Simulation summary

With DD-r2SCAN, we obtain for an oxygen–zinc divacancy in InGaZnO4 (space group P2/m) (with its cations ordered, on the O site with 2 Ga + 2 Zn neighbours at a mean 1.99 Å, net spin 0 μB at charge +2 and 1 μB at charge +1, in a metastable form at charge +2) (remark: may be a broken-symmetry spin state; one charge is never the lowest (negative U); such values missed their lab check) a relaxation energy in charge state +2, from the equilibrium geometry of charge state +1 of 1.19 eV and a relaxation energy in charge state +1, from the equilibrium geometry of charge state +2 of 1.26 eV.